Ba4O12TeZr3 (Im-3m) | r²SCAN | shear modulus G 88 GPa | Young's modulus E 222 GPa
NaCuSn2Te2Se (P63mc) | HSEsol | computed Eg^dir 1.39 eV | computed SOC-corrected band gap 1.15 eV | mass per unit volume 5.82 g/cc | ΔE vs. competing phases 28 meV atom⁻¹
BCaNNi (P4/nmm) | linear response in LDA | max. Stoner factor 0.40
MoNbSi6Ta (P2/m) | r²SCAN | mass per unit volume 7.05 g/cc | ΔE vs. competing phases 65 meV atom⁻¹ | cohesive energy Ec 5.74 eV per atom | density of states at the Fermi level 0.26 per eV per atom
CrN2Ti (I41/amd) | r²SCAN | average volume per atom 9.2 Å3/atom
As12Ge5SiZn6 (I-4), wavelength: 630, thickness: 500, diameter: 5, bias: 0, gap: HSE06, bands: semilocal, hole mobility: 600 | AMSET (on r²SCAN's bands) (remark: with an input set by hand) | electron mobility (μe) in the PD 10494.1 cm² V⁻¹ s⁻¹
Co2Si2Y (I4/mmm) | r²SCAN | average volume per atom 14.4 Å3/atom
CrGeRuO6 (P42nm) | r²SCANh | computed Eg^dir 1.01 eV | mass per unit volume 6.02 g/cc | ΔE vs. competing phases 10 meV atom⁻¹